bare monoclinic WO3(001), etch step CCl4(g) → CCl3 (near the surface, with no covalent bond to it) + Cl (on 1 W), where the CCl3 is held as a cation (CCl4 breaking its C-Cl bond), 1.08 nm² cell / rev-vdW-DF2//r2SCAN+rVV10 (remark: not checked against measurements) / energy of adsorption before the reaction step (negative if bound): -0.40 eV / reaction energy from the separated reactants to the product: 0.39 eV
low-cristobalite SiO2(101) (single-silanol coverage: 4.9 nm⁻²), band of the C-C stretch of CH bonded to two C and Hf (mixed with the bend of CH bonded to two C and Hf; C-C stretch of CH3 bonded to C; the highest in wavenumber of 3 such; 2 modes per cell) at the reacting site after the step O-H* + Hf(MeCp)2Me(OMe) → O-Hf(MeCp)2(OMe)* + CH4, lateral cell size 1.6 nm² / DFT (PBEsol) (remark: such values missed their lab check in r2SCAN+rVV10; another conformer than in r2SCAN+rVV10; the product may have lower forms) / intensity-weighted band centre (harmonic): 1499 cm^-1
reactant complex (RC) of the protolysis BCl3(g) + CH3C(O)OH(g) → BCl2OC(CH3)(O)(g) + HCl(g), singlet state / PBE0-D3(BJ)//ωB97X-D3(BJ) (remark: not checked against measurements) / enthalpy relative to the separated reactants at 298 K: -60.1 kJ/mol
monoclinic ZrO2 (P21/c), Cr at the Zr position, charge -1, spin 3/2, about C1 symmetry, nucleus: O with 1 Cr at 1.93 Å and 2 Zr at 2.02 to 2.14 Å, 1.93 Å from the atom with the most spin / PBEsol on HSE06 geometries / isotropic hyperfine interaction with the oxygen-17 nucleus: 3.23 MHz / electron–nuclear dipolar coupling constant T for ¹⁷O (A∥ = A_iso + 2T): 1.83 MHz / ¹⁷O nuclear quadrupole coupling e²Qq/h: -1.90 MHz / N↑ − N↓ in the atom's Voronoi cell: 0.035 electrons
corundum (Al2O3), Ag at the Al position, charge -1, spin 1/2, about C1 symmetry, nucleus: O with 3 Al at 1.81 to 1.95 Å and 1 Ag at 2.02 Å, 2.02 Å from the atom with the most spin / PBEsol on HSE06 geometries (remark: the sign means little, as η is near 1) / ¹⁷O nuclear quadrupole coupling e²Qq/h: 2.58 MHz
Si-I, Au-Sn pair (Au_Si–Sn_Si), charge +1, spin 1, about C3v symmetry, nucleus: Si with 3 Si at 2.34 to 2.36 Å and 1 Au at 2.42 Å, 2.42 Å from the atom with the most spin, mean of 3 alike / HSE06 hybrid DFT (remark: the ground state is unsure; the isotropic part lacks core polarization) / eigenvalue of A(²⁹Si) closest to zero: -16.3 MHz / median-magnitude eigenvalue of A(²⁹Si): -17.1 MHz / largest-magnitude principal value of the ²⁹Si hyperfine tensor: -63.0 MHz
Sn atom occupying an Nb site in amorphous Ni60Nb40, mean value over the sites sampled / r2SCAN meta-GGA (remark: a learned potential made the glass) / Sn Bader charge: -0.06 e / V_B(Sn): 18.8 Å³ / on-site magnetic moment of Sn: 0 μ_B / nearest-neighbor distance of Sn: 2.62 Å
clean (110) surface of tungsten, Ga atom (bonded to 3 C, and to 3 W of the surface) of intact adsorbed GaEt3, at a coverage of 0.88/nm² / r2SCAN+rVV10 (remark: at best metastable, as a reacted form is lower) / length of the shortest gallium–carbon bond: 2.01 Å / largest bond length d(Ga–C): 2.03 Å / shortest Ga–W_surf bond distance: 2.69 Å / length of the longest bond from gallium to surface tungsten: 2.74 Å / perpendicular height above the outermost heavy atom of the adsorbate-free substrate: 2.2 Å
amorphous In-Ga mixed oxide with a molar In-to-Ga ratio of 3:1, O atom (bonded to 3 In and 1 Ga; 3.04 Å from the defect) at interstitial H (charge -1; as a hydroxyl; nearest metals Ga at 2.4 Å, In at 2.6 Å, In at 2.7 Å, In at 2.8 Å and In at 2.9 Å) / LAK on r2SCAN geometries (remark: such values missed their lab check; a learned potential made the glass; metals trap two of the electrons, and in HSE06 such forms are almost never as stable as charge +1; includes a lasting rearrangement of the glass) / ¹⁷O QCC (C_Q): -2.59 MHz
adsorbate-free Ge(100) with buckled Ge-Ge dimers in a p(2×2) arrangement, C atom (bonded to 2 F and C, and to Ge of the surface; C-F 1.37 Å, C-C 1.50 Å, C-surface Ge 2.05 Å) of intact adsorbed hexafluorobutadiene, at a coverage of 0.78/nm² / HSE06 ΔSCF on r2SCAN+rVV10 geometries (remark: its lab check passed, but had no case like this) / C 1s binding energy (referenced to the vacuum level of the adsorbate-free surface, calibrated to one measured line): 293.19 eV
interstitial O in non-crystalline In-Zn oxide of metal ratio In:Zn = 5:1, at a site where it sits at charge 0 as a peroxide ion, one O bonded to In at 2.19, 2.20 and 2.64 Å, the other O to In at 2.13 and 2.29 Å, E_F at the CBM, referenced to ½O2 / HISS (remark: a learned potential made the glass; not checked against measurements, and a related check on crystals missed; a single hole may be bound too weakly; one site in one model; a lower form of another sort isn't counted) / E_f (q = -1): 0.14 eV
O vacancy near the amorphous La2O3/amorphous SiO2 interface, 1.2 Å into the amorphous SiO2 from interface 1, total charge 0, reaction: Si-Si + HF → Si-F + H-Si / RPBE (remark: one path at one site in one model; may include a change elsewhere in the stack; the products have a lower arrangement; not checked against measurements) / energy of the transition state relative to the final state: 2.13 eV / energy of the final state relative to the initial state: -0.70 eV
Au adatom defect in free-standing monolayer TiS3 / rev-vdW-DF2 (remark: depends on the cell's size; a carrier spreads over the cell; the same atoms are lower as another defect; such values missed their lab check) / (+/0) thermodynamic transition level above the valence band edge: 0.00 eV / (+/0) thermodynamic transition level below the conduction band edge: 0.30 eV / (+1/0) transition level referenced to vacuum: -5.58 eV
decomposition of adsorbed TiF4 to adsorbed TiF3 and adsorbed F on silicon-terminated C54 TiSi2(111) with 17.6 preadsorbed hydrogen atoms per square nanometer, simulation cell of 1.36 nm² in the surface plane / harmonic transition-state theory on RPBE//rev-vdW-DF2 (remark: the layer has a lower arrangement that the search missed; the surface itself rearranges; the layer rearranges into a higher form than its reference, and a lower one may exist; the search may have missed a lower arrangement of the layer; may include a further rebuilding of the surface; may be too fast, as any rise to the separated fragments isn't counted) / log10 of the unblocked reaction probability per gas-surface encounter at 300 °C (no blocking by the layer): -16.2
monoclinic HfO2 (P21/c), Nb-F pair (Nb_Hf–F_i), charge state 0 / r2SCAN meta-GGA (remark: such values missed their lab check) / initial-state shift in O 1s core-electron binding energy (ΔCEBE) from its perfect-crystal value, for a single atom 3.2 Å from the defect center: 0.55 eV / initial-state shift in O 1s core-electron binding energy (ΔCEBE) from its perfect-crystal value, for a single atom 3.4 Å from the defect center: 0.22 eV / initial-state shift in O 1s core-electron binding energy (ΔCEBE) from its perfect-crystal value, for a single atom 3.6 Å from the defect center: -0.15 eV / O 1s binding energy shift from the defect-free crystal in the initial-state approximation, for one atom 3.9 Å from the defect centre (lower value of 2 site types at this distance): -0.16 eV / initial-state O 1s core-level shift (CLS, binding-energy scale) from pristine bulk for one atom in the shell 3.9 Å from the defect center, higher in value of the shell's 2 site classes: 0.34 eV
O vacancy plus S close to the interface between amorphous Al2O3 and β-phase Ga2O3(-201), d_int = 1.1 Å (in a-Al2O3, from interface #1) / TASK (remark: one site in one model; shallow levels aren't counted; the passivant doesn't stay bonded at the defect; includes a wider rearrangement of the stack; a more oxidized form may be more stable; its depth differs with its charge) / thermodynamically stable charge state with Fermi level at the valence band edge of β-Ga2O3: 6 e / stable charge state at E_F = CBM of β-Ga2O3: 0.00 e
Ga3AlP4 (P-43m), Co at the Al position, chemically ordered alloy / DD-RSH-CAM (remark: less sure for a partly filled d or f shell; this method missed its lab check) / (0/−) thermodynamic transition level above the valence band edge: 0.24 eV / (0/−) thermodynamic transition level below the conduction band edge: 2.13 eV
wurtzite AlN (P63mc), Hf at the Al position, charge -1, spin 1, about Cs symmetry, nucleus: Al with 4 N at 1.87 to 1.91 Å, 3.35 Å from the atom with the most spin / r2SCAN on HSE06 geometries (remark: the ground state is unsure; the isotropic part lacks core polarization) / ²⁷Al Fermi contact coupling A_iso: 18.5 MHz / axial part b of the aluminum-27 hyperfine interaction (A∥ = A_iso + 2b): 0.93 MHz
near-interface C_O plus H in an a-Al2O3/a-InGaZnO4 stack, d_int = 6.9 Å (in a-InGaZnO4, from interface #1) / r2SCAN meta-GGA (remark: one site in one model; the passivant doesn't stay bonded at the defect; its depth differs with its charge; this method missed its lab check) / relaxed O-H bond length, charge +7: 0.989 Å / harmonic ν(O-H) at charge state +7: 3215 cm^-1 / anharmonic ν̃(O–H) stretch, charge state +7: 2854 cm^-1 / harmonic O-D stretch wavenumber at charge state +7: 2340 cm^-1 / anharmonic O-D stretch wavenumber at charge state +7: 2153 cm^-1
Ni(CO)4 on the Al/Ni-terminated (110) surface of NiAl at an initial CH3 coverage of 3.2 nm⁻², simulation cell of 0.94 nm² in the surface plane / r2SCAN+rVV10//rev-vdW-DF2 (remark: the same calculation in rev-vdW-DF2 missed its lab check on clean surfaces; it may split as it lands) / change in adsorbate binding energy from the clean surface (positive = weakened, negative = strengthened): -0.16 eV
(110)-oriented IrO2 with a clean surface, etch step *Ir + *OH + HF(g) → *Ir-F + H2O(g) (HF turning OH into H2O; once the site has reacted with 1 HF), lateral cell area of 1.20 nm² / r2SCAN+rVV10 (remark: not checked against measurements; a structure isn't fully relaxed; other bonds change too) / energy of reaction between the separated reactants and the separated products: 1.49 eV
amorphous In-Ga mixed oxide with a molar In-to-Ga ratio of 1:5, O atom (bonded to 3 Ga; 3.32 Å from the defect) at an O vacancy (charge 0; the missing O was bonded to 4 Ga; nearest metals Ga at 1.5 Å, Ga at 2.0 Å, Ga at 2.3 Å, Ga at 2.4 Å and Ga at 3.3 Å) / LAK on r2SCAN geometries (remark: such values missed their lab check; a learned potential made the glass; the sign means little, as η is near 1) / ¹⁷O QCC (C_Q): -4.87 MHz
aqueous etch step in which OH⁻ breaks the Si-O bond of the Hf-silicate cluster SiF3-OHf(OH)3, extra explicit waters: 3, etchant: 1 M, mechanism: associative, path: alternative to the lowest found / LC-ωPBE-D3(BJ)/SMD//B3LYP-D4 (remark: this method missed its lab check; the metal has fewer neighbors than in many solids, so may react far more easily than its film; the metal may hold too few waters; forms with a further bridge, which can be much lower, were left out) / Δ‡G at 25 °C (greatest increase from the reactants or any preceding local minimum): 64.6 kJ/mol
GeH4 adsorbed on chlorinated rutile TiO2(110), with 2.6 terminal Cl and 2.6 bridging Cl per nm², coverage 0.87 per nm², intact / r2SCAN+rVV10 (remark: at best metastable, as a reacted form is lower in r2SCAN+rVV10) / shortest H_ads–Ti_surf bond distance: 2.20 Å / largest adsorption-induced change in Ge-H bond length: 0.027 Å